Simulation summary

Calculations on 2H delafossite copper gallium oxide with rSCAN yield a calculated electronic band gap of 1.24 eV. When CuGaO2 (delafossite) is measured, the optical gap is 3.6 eV (direct absorption edge). With DFT (PBEsol), we obtain for lanthanum palladium platinum silicide (La₄PdPt₃Si₄) (P1, no. 1) (ordered, space group P1) an E_form of -1.11 eV/atom. Calculations on C₂₃H₁₁F₅O₂S₂ (P-1, no. 2) with rVV10 (remark: without LO-TO splitting) yield a highest optical phonon frequency at Γ of 3181 1/cm. With HSE06+D3, we obtain for C₅H₅F₃Zr (P2₁/m, no. 11) (at 1.5 GPa) a calculated smallest valence-to-conduction band gap at the same k-point of 5.623 eV. Calculations on palladium(II) sulfide (P6₃/mmc, no. 194) (+1% (0001) biaxial strain) with DFT (LDA) (remark: doubtful) yield a mean Fermi speed of 3.725 10⁵ m/s. With DFT (PBEsol), we obtain for intermetallic Cr₂Pd₃Pt₃ (Fmmm, no. 69) (nonmagnetic calculation) a density of states within about 0.4 eV of the Fermi energy of 1.775 states/eV per atom and a total energy with respect to the ferromagnetically initialized calculation of 687.1 meV per Cr atom. With r²SCAN+rVV10, we obtain for Mg₂Ge₃ZnS₆ (P2/m, no. 10) (at 6 GPa) a density of states within about 0.4 eV of the Fermi energy of 0.047 states/eV per atom. Calculations on intermetallic Sc₅Co₄Ga (P4/mmm, no. 123) with DFT (LDA) yield a density of states within about 0.2 eV of the Fermi energy of 0.577 states/eV per atom and a maximum atom-resolved spin moment of 0.000 Bohr magnetons. Calculations on HfSe2 (Pa-3) with DFT (LDA) yield an E_form of -1.08 eV/atom. Calculations on MgB₂GeO₆ (R-3, no. 148) (at 2 GPa) with hybrid DFT (HSE06) yield a volume of 8.6 A^3/atom. Calculations on intermetallic ZrAu₈ (I4/mmm, no. 139) with DFT (PBEsol) yield a volume of 17.4 A^3/atom. Calculations on molybdenum chromium germanide (Mo₃Cr₃Ge₂) (R32, no. 155) with PET-OMat-S (machine-learned potential) yield a bulk modulus K of 237 GPa.